| Compound | Symmetry | Method | Remark | Net magnetic moment [μB/atom] |
|---|---|---|---|---|
| Rh$_{2}$PdAlSi$_{2}$ | Pnma | r²SCAN | - | 0.00 |
| Ge$_{3}$As$_{2}$Se$_{3}$ | P1 | r2SCAN+rVV10 | - | 0.00 |
| SrSc$_{2}$O$_{2}$ | P4/nmm | r²SCAN | - | 0.00 |
| MgBeTe$_{2}$ | R3m | r2SCAN+rVV10 | - | 0.00 |
| La3Co2C3 | P-62m | r²SCAN | - | 0.00 |
| CuCr$_{4}$VOS$_{7}$ | R3m | r²SCAN | - | 1.00 |
| YInTiO$_{5}$ | Pnma | r²SCAN | - | 0.00 |
| Pb$_{2}$HfTiO$_{6}$ | I4mm | r2SCAN+rVV10 | - | 0.00 |
| Sr$_{5}$GeP$_{2}$ | P2$_{1}$2$_{1}$2$_{1}$ | r²SCAN | - | 0.00 |
| BaZnTi₂N₄ | P3₁21, No. 152 | r²SCAN | - | 0.00 |
| Cu$_{2}$Sb | P4/nmm | r2SCAN+rVV10 | - | 0.00 |
| MgVO2 | P4/mmm | r2SCAN+U | - | 0.00 |
| Zr$_{2}$TaW$_{2}$C$_{3}$ | I4/mmm | r²SCAN | - | 0.00 |
| BaZr(BO$_{3}$)$_{2}$ | R$\bar{3}$ | r²SCAN | - | 0.00 |
| GeBO2 | C2 | r²SCAN | - | 0.00 |
| Mn$_{2}$TaAl | Fm$\bar{3}$m | GGA-PBEsol | - | 0.50 |
| Mg2TaO4 | Imm2 | r²SCAN | - | 0.00 |
| CaMn$_{2}$GeN$_{4}$ | P2$_{1}$/c | r²SCAN | - | 0.00 |
| Zr$_{3}$OsB$_{4}$ | Pmmm | r²SCAN | - | 0.00 |
| Mn$_{3}$As$_{2}$ | C2/m | r2SCAN+rVV10 | the magnetic order is undecided | 0.78 |
| YbBeCl$_{4}$ | Pnna | HSE | - | 0.00 |
| EuTiCr$_{3}$As$_{5}$ | P6$_{3}$mc | r²SCAN | the magnetic order is undecided | 0.94 |
| CaSc$_{2}$Rh$_{3}$ | P4/mmm | r²SCAN | - | 0.00 |
| NiZn$_{2}$Al | Cmcm | r²SCAN | - | 0.00 |